Calculated properties

According to DFT (r2SCAN), Co8Rh [I4/mmm, #139] has a density of 9.39 g/cm³, an energy above competing phases of 16 meV/atom, a cohesive energy of 4.80 eV/atom and a states at Fermi level of 0.72 per eV per atom. According to r2SCAN+rVV10, orthorhombic SiP [Cmc21, #36] has a net magnetic moment of 0.00 μB per atom. According to r2SCAN+rVV10, WMo3Se8 (0001) [P-6m2, #187] has a semilocal electron affinity of 4.20 eV and a semilocal ionisation energy of 4.96 eV. According to DFT (r2SCAN), KAg3Mg4P4O16 [P63, #173] has a volume of 13.2 Å³ per atom. According to r2SCAN+U+rVV10, RbCu3O4 [P4/mmm, #123] has a formation energy of -0.90 eV per atom. According to DFT (r2SCAN), BiAlTeO6 (10-11) [P312, #149] (remark: may be polar) has a surface energy of 1.17 J/m². At the DFT (r2SCAN) level, SrB4O7 [Pmn21, #31] shows a bulk modulus of 160 GPa. According to DFT (r2SCAN), Hf4Si5Se [Cmcm, #63] has a bulk modulus of 135 GPa. At the r2SCAN, for its lowest face level, BaPtSi [P213, #198] shows a surface energy of 0.91 J/m² and a work function of 2.08 eV. According to r2SCANh, Sr2CdAs2 [Cmc21, #36] has a net magnetic moment of 0.00 μB per atom. At the r2SCAN+rVV10 level, GaS [C2/m] shows a density of 3.88 g/cm³, an energy above competing phases of 36 meV/atom and a cohesive energy of 3.79 eV/atom. In the lab, GaS (hexagonal, P63/mmc) shows a density of 3.75 g/cm³. According to DFT (r2SCAN), Na6Li16Au7 [Fm-3m, #225] (elements: metals) has an energy of the cheapest swap of two unlike atoms of 0.38 eV.